Y4CGa2 (I4/mmm)
functional: GGA-PBEsol
ΔH_f: -0.49 eV/atom

AuSbO2 (R-3m)
functional: GGA-PBEsol
ΔH_f: -0.63 eV/atom